A Zn atom (neighbours O at 1.94, 1.94, 1.96 and 2.06 Å; nearest metal Ga at 2.91 Å; 4.58 Å from the defect) at an O vacancy holding one H (charge 0; as H on metal; the missing O was bonded to 1 Ga and 3 Zn; nearest metals Zn at 1.9 Å, Zn at 2.1 Å, Ga at 2.1 Å, Zn at 3.0 Å and Ga at 3.3 Å) in amorphous Ga-Zn-O with Ga:Zn = 1:1 was studied in DFT (r2SCAN) (remark: not checked against measurements; a learned potential made the glass; the structure isn't a minimum in HSE06; it may ionize in a larger cell; the isotropic part lacks core polarization; this form is never the stable one in HSE06), where its isotropic ⁶⁷Zn hyperfine coupling constant equals 37.2 MHz, its ⁶⁷Zn HFC tensor principal value of least magnitude equals 36.7 MHz, its principal ⁶⁷Zn hyperfine coupling constant of intermediate magnitude equals 37.3 MHz and its largest-magnitude principal value of the ⁶⁷Zn hyperfine tensor equals 37.7 MHz.
A Zn atom (neighbours O at 1.96, 2.01, 2.16 and 2.20 Å; H at 1.73 Å; nearest metal Ga at 3.09 Å; 1.73 Å from the defect) at an O vacancy with one H 2.3 Å away (charge 0; as H on metal; the missing O was bonded to 1 Ga and 2 Zn; the metals nearest to the vacant site are Ga at 1.7 Å, Zn at 1.8 Å, Zn at 2.2 Å, Zn at 2.6 Å and Ga at 3.2 Å) in amorphous phase of In-Ga-Zn-O with 1:3:6 cation stoichiometry was studied in HSE06 on r²SCAN geometries (remark: not checked against measurements; a learned potential made the glass; the isotropic part lacks core polarization; this form is never the stable one in HSE06), where its isotropic ⁶⁷Zn hyperfine coupling constant equals 37.9 MHz, its ⁶⁷Zn HFC tensor principal value of least magnitude equals 33.2 MHz, its principal ⁶⁷Zn hyperfine coupling constant of intermediate magnitude equals 34.4 MHz and its largest-magnitude principal value of the ⁶⁷Zn hyperfine tensor equals 46.0 MHz.
A Zn atom (neighbours O at 1.88, 1.90 and 1.92 Å; nearest metal Ga at 2.69 Å; 3.62 Å from the defect) at an O vacancy holding one H (charge 0; as H on metal; the missing O was bonded to 3 Ga; nearest metals Ga at 2.2 Å, Ga at 2.3 Å, Ga at 2.4 Å, Ga at 2.7 Å and Zn at 3.0 Å) in amorphous Ga-Zn-O with Ga:Zn = 2:1 was studied in DFT (r2SCAN) (remark: not checked against measurements; a learned potential made the glass; the isotropic part lacks core polarization; this form is never the stable one in HSE06), where its isotropic ⁶⁷Zn hyperfine coupling constant equals 31.8 MHz, its ⁶⁷Zn HFC tensor principal value of least magnitude equals 23.9 MHz, its principal ⁶⁷Zn hyperfine coupling constant of intermediate magnitude equals 27.1 MHz and its largest-magnitude principal value of the ⁶⁷Zn hyperfine tensor equals 44.5 MHz.
A Zn atom (neighbours O at 1.91, 1.94, 2.02 and 2.12 Å; nearest metal Ga at 2.81 Å; 6.9 Å from the defect) at an O vacancy holding one H (charge 0; as H on metal; the missing O was bonded to 1 Ga and 2 Zn; nearest metals Ga at 1.7 Å, Zn at 2.8 Å, Zn at 2.8 Å, In at 3.0 Å and In at 3.6 Å) in low-density non-crystalline InGaZnO4 (mass density 4.75 g/cm³) was studied in HSE06 on r²SCAN geometries (remark: not checked against measurements; a learned potential made the glass; the isotropic part lacks core polarization; this form is never the stable one in HSE06), where its isotropic ⁶⁷Zn hyperfine coupling constant equals 17.3 MHz, its ⁶⁷Zn HFC tensor principal value of least magnitude equals 16.0 MHz, its principal ⁶⁷Zn hyperfine coupling constant of intermediate magnitude equals 16.6 MHz and its largest-magnitude principal value of the ⁶⁷Zn hyperfine tensor equals 19.2 MHz.
A Zn atom (neighbours O at 1.89, 1.94, 1.97 and 2.22 Å; nearest metal Zn at 2.92 Å; 6.52 Å from the defect) at an O vacancy holding one H (charge 0; as H on metal; the missing O was bonded to 2 Ga and 1 Zn; nearest metals Ga at 1.7 Å, Zn at 2.0 Å, Ga at 2.9 Å, Zn at 3.0 Å and Zn at 3.3 Å) in amorphous Ga-Zn-O with Ga:Zn = 1:5 was studied in DFT (r2SCAN) (remark: not checked against measurements; a learned potential made the glass; it may ionize in a larger cell; the isotropic part lacks core polarization; this form is never the stable one in HSE06), where its isotropic ⁶⁷Zn hyperfine coupling constant equals 17.8 MHz, its ⁶⁷Zn HFC tensor principal value of least magnitude equals 17.1 MHz, its principal ⁶⁷Zn hyperfine coupling constant of intermediate magnitude equals 17.6 MHz and its largest-magnitude principal value of the ⁶⁷Zn hyperfine tensor equals 18.6 MHz.
Within DFT (r2SCAN), a Zn atom (neighbours O at 2.01, 2.05 and 2.13 Å; H at 1.64 Å; nearest metal Zn at 2.79 Å; 1.64 Å from the defect) at an O vacancy with one H 2.3 Å away (charge 0; as H on metal; the missing O was bonded to 1 In and 3 Zn; the metals nearest to the vacant site are Zn at 1.7 Å, Zn at 1.8 Å, Zn at 1.8 Å, In at 2.3 Å and Ga at 3.6 Å) in amorphous In-Ga-Zn oxide (In:Ga:Zn = 1:1:4) (remark: not checked against measurements; a learned potential made the glass; it may ionize in a larger cell; the isotropic part lacks core polarization; this form is never the stable one in HSE06) is found to have an isotropic ⁶⁷Zn hyperfine coupling constant of -21.7 MHz, a ⁶⁷Zn HFC tensor principal value of least magnitude of -15.7 MHz, a principal ⁶⁷Zn hyperfine coupling constant of intermediate magnitude of -22.3 MHz and a largest-magnitude principal value of the ⁶⁷Zn hyperfine tensor of -27.2 MHz.
Within DFT (r2SCAN), a Zn atom (neighbours O at 1.89, 1.93, 2.10 and 2.12 Å; nearest metal Zn at 2.89 Å; 2.23 Å from the defect) at an O vacancy holding one H (charge 0; as H on metal; the missing O was bonded to 1 In and 2 Zn; nearest metals Zn at 1.9 Å, In at 2.2 Å, Zn at 2.2 Å, In at 2.8 Å and Zn at 3.1 Å) in amorphous phase of In-Ga-Zn-O with 2:1:3 cation stoichiometry (remark: not checked against measurements; a learned potential made the glass; it may ionize in a larger cell; the isotropic part lacks core polarization; this form is never the stable one in HSE06) is found to have an isotropic ⁶⁷Zn hyperfine coupling constant of 15.9 MHz, a ⁶⁷Zn HFC tensor principal value of least magnitude of 8.5 MHz, a principal ⁶⁷Zn hyperfine coupling constant of intermediate magnitude of 14.3 MHz and a largest-magnitude principal value of the ⁶⁷Zn hyperfine tensor of 24.8 MHz.
Within LAK on r²SCAN geometries, a Zn atom (neighbours O at 1.94, 1.96 and 2.02 Å; H at 1.69 Å; nearest metal Ga at 3.08 Å; 1.69 Å from the defect) at an O vacancy holding one H (charge 0; as H on metal; the missing O was bonded to 1 In, 1 Ga and 1 Zn; nearest metals Ga at 1.9 Å, Zn at 2.0 Å, In at 2.1 Å, In at 3.2 Å and In at 3.2 Å) in amorphous phase of In-Ga-Zn-O with 2:3:1 cation stoichiometry (remark: not checked against measurements; a learned potential made the glass; it may ionize in a larger cell; the isotropic part lacks core polarization; this form is never the stable one in HSE06) is found to have an isotropic ⁶⁷Zn hyperfine coupling constant of 50.1 MHz, a ⁶⁷Zn HFC tensor principal value of least magnitude of 47.7 MHz, a principal ⁶⁷Zn hyperfine coupling constant of intermediate magnitude of 48.3 MHz and a largest-magnitude principal value of the ⁶⁷Zn hyperfine tensor of 54.4 MHz.
A Zn atom (neighbours O at 1.91, 1.91 and 2.15 Å; nearest metal Ga at 2.78 Å; 1.67 Å from the defect) at an O vacancy holding one H (charge 0; as H on metal; the missing O was bonded to 1 In, 1 Ga and 1 Zn; nearest metals Zn at 1.7 Å, Ga at 1.8 Å, In at 2.3 Å, Zn at 3.4 Å and Zn at 3.5 Å) in amorphous In-Ga-Zn oxide (In:Ga:Zn = 5:1:6) was studied in HSE06 on r²SCAN geometries (remark: not checked against measurements; a learned potential made the glass; it may ionize in a larger cell; the isotropic part lacks core polarization; this form is never the stable one in HSE06), where its isotropic ⁶⁷Zn hyperfine coupling constant equals 125 MHz, its ⁶⁷Zn HFC tensor principal value of least magnitude equals 113 MHz, its principal ⁶⁷Zn hyperfine coupling constant of intermediate magnitude equals 118 MHz and its largest-magnitude principal value of the ⁶⁷Zn hyperfine tensor equals 142 MHz.
A Zn atom (neighbours O at 1.87, 2.00 and 2.03 Å; nearest metal Zn at 2.75 Å; 1.94 Å from the defect) with the most spin in its sphere at an O vacancy with one H 2.7 Å away (charge 0; as H on metal; the missing O was bonded to 1 In and 3 Zn; the metals nearest to the vacant site are Zn at 1.8 Å, Zn at 1.9 Å, Zn at 1.9 Å, In at 2.6 Å and In at 2.9 Å) in amorphous In-Zn-O with In:Zn = 1:2 was studied in DFT (r2SCAN) (remark: not checked against measurements; a learned potential made the glass; it may ionize in a larger cell; the isotropic part lacks core polarization; this form is never the stable one in HSE06), where its isotropic ⁶⁷Zn hyperfine coupling constant equals 296 MHz, its ⁶⁷Zn HFC tensor principal value of least magnitude equals 284 MHz, its principal ⁶⁷Zn hyperfine coupling constant of intermediate magnitude equals 287 MHz and its largest-magnitude principal value of the ⁶⁷Zn hyperfine tensor equals 316 MHz.
Within LAK on r²SCAN geometries, a Zn atom (neighbours O at 1.92, 1.95, 2.04 and 2.23 Å; nearest metal Zn at 2.87 Å; 5.14 Å from the defect) at an O vacancy holding one H (charge 0; as H on metal; the missing O was bonded to 1 Ga and 3 Zn; nearest metals Ga at 1.7 Å, Zn at 2.0 Å, Zn at 2.8 Å, Zn at 3.1 Å and Ga at 3.5 Å) in amorphous Ga-Zn oxide (Ga:Zn = 1:2) (remark: not checked against measurements; a learned potential made the glass; the structure isn't a minimum in HSE06; it may ionize in a larger cell; the isotropic part lacks core polarization; this form is never the stable one in HSE06) is found to have an isotropic ⁶⁷Zn hyperfine coupling constant of 30.0 MHz, a ⁶⁷Zn HFC tensor principal value of least magnitude of 27.7 MHz, a principal ⁶⁷Zn hyperfine coupling constant of intermediate magnitude of 28.4 MHz and a largest-magnitude principal value of the ⁶⁷Zn hyperfine tensor of 33.9 MHz.